When the (110) face of tantalum iron arsenide (TaFeAs) (space group Pnma) is calculated with DFT (r2SCAN), the surface energy is 1.5 J/m2.
When the (010) surface of Pr3OsSi (space group Fmmm) is calculated with DFT (r2SCAN), the surface energy is 0.8 J/m2.
When the Ga2Cu2Te3S (11-1) surface (space group C2) is calculated with r2SCAN+rVV10, the surface energy is 0.5 J/m2.
When the L21 MnCo2Si (110) surface is calculated with DFT (r2SCAN), the surface energy is 2.4 J/m2.
We ran DFT (r2SCAN) on the (13-3) surface of Mg2ZnS3 (space group Cc) and found that its surface energy is 0.6 J/m2.
We ran DFT (r2SCAN) on the H-lanthanum borate (001) surface (space group P21/m) and found that its surface energy is 0.7 J/m2.
We ran r2SCAN+rVV10 on the Sr2CN2F2 (0001) surface (space group P-3m1) and found that its surface energy is 0.5 J/m2.
We ran DFT (r2SCAN) on the (110) face of potassium sodium selenide (KNaSe3) (space group Cmc21) and found that its surface energy is 0.2 J/m2.
We ran DFT (r2SCAN) on the tetragonal Heusler MnRh2Sb (213) surface and found that its surface energy is 1.4 J/m2.
When the (112) face of Ti-Fe-Pt compound TiFePt2 (space group I4/mmm) is calculated with DFT (r2SCAN), the surface energy is 2.0 J/m2.
We ran DFT (r2SCAN) on the (111) surface of W2N3 (space group Cm) and found that its surface energy is 2.3 J/m2.
When the (0001) surface of NaBeP (space group P63/mmc) is calculated with DFT (r2SCAN), the surface energy is 0.7 J/m2.
We ran r2SCAN+U on the (121) face of MnFe2O4 (manganese ferrite) (space group Imma) (remark: may be polar) and found that its surface energy is 1.2 J/m2.
When the (105) face of Ti-Ta-Co compound Ti5TaCo4 (space group P4/mmm) is calculated with DFT (r2SCAN), the surface energy is 2.3 J/m2.
When the (110) surface of PbZrO4 (space group P2/c) is calculated with DFT (r2SCAN), the surface energy is 1.2 J/m2.
When the (012) face of Ni-In compound NiIn5 (space group Pmma) (spin polarisation off) is calculated with DFT (r2SCAN), the surface energy is 0.5 J/m2.
We ran DFT (r2SCAN) on the (123) surface of Ba2CuOsO6 (space group I4/m) and found that its surface energy is 0.7 J/m2.
We ran DFT (r2SCAN) on the (01-12) surface of Mn2Ti3Sn(PO4)6 (space group R3) and found that its surface energy is 0.7 J/m2.
We ran DFT (r2SCAN) on the (010) surface of MgBe2Se3 (space group Cmc21) and found that its surface energy is 0.5 J/m2.
We ran DFT (r2SCAN) on the Be2Si2As3P (001) surface (space group C2) and found that its surface energy is 1.1 J/m2.
We ran DFT (r2SCAN) on the orthorhombic barium chloride (111) surface (space group Pnma) and found that its surface energy is 0.3 J/m2.
When the (130) face of vanadium chromium carbide (V2Cr2C3) (space group Cmcm) is calculated with DFT (r2SCAN), the surface energy is 2.0 J/m2.
We ran DFT (r2SCAN) on the (001) face of rubidium potassium zinc fluoride (Rb2KZn2F7) (space group I4/mmm) and found that its surface energy is 0.2 J/m2.
When the (110) face of Hf-Tc-Zn compound Hf2TcZn (space group Fm-3m) is calculated with DFT (r2SCAN), the surface energy is 2.0 J/m2.